Calculated properties

* Al2S2Te (space group I4_1md, tetragonal): r²SCAN ρ 3.178 g/cc, a-axis lattice constant 7.104 Å, mean distance d_avg of the 4 nearest atoms from the Al site 2.366 Å
* Mo3TiCN3 (space group P3m1, trigonal): rev-vdW-DF2 (remark: doubtful: the average over energy may be far from the value at the Fermi level itself, and can even change the other way) electronic DOS in a window of about ±0.2 eV centered on the Fermi energy 0.428 states/eV per atom
* NbTaAsP (space group Pc, monoclinic): SevenNet-l3i5 (machine-learned potential) ΔH_f -0.79 eV per atom
* AlGa2P2N (space group Cm, monoclinic): r²SCAN ρ 3.984 g/cc, average nearest-neighbor distance 2.080 Å, a-axis lattice constant 12.03 Å, cell parameter along the b axis 3.638 Å, lattice parameter c 5.079 Å, lattice parameter β (conventional cell) 114.7 degrees
* CdSrSi (space group I-4m2, tetragonal), cell parameters taken from SrAgSi: LDA electronic DOS in a window of about ±0.2 eV centered on the Fermi energy 0.506 states/eV per atom
* Cu2GeSTe2 (space group Imm2, orthorhombic), -1.5% [001] uniaxial strain: GGA-PBEsol electronic DOS in a window of about ±0.2 eV centered on the Fermi energy 0.263 states/eV per atom, strain energy per atom 0.527 meV atom⁻¹, uniaxial tensile stress (negative in compression) -0.482 GPa
* MgSrF4 (space group I4_1/a, tetragonal): HISS computed smallest direct gap 10.25 eV
* Ga2Cu2STe3 (space group C2, monoclinic), -1% (001) biaxial strain: r²SCAN minimum optical phonon frequency ω_min at the Γ point (imaginary modes negative) 62.74 cm^-1